DFT results

Task: estimate the DFT-HSE06 result for a boron substitutional in silicon (remark: shallow levels aren't counted).
Answer: q (only stable state) -1 e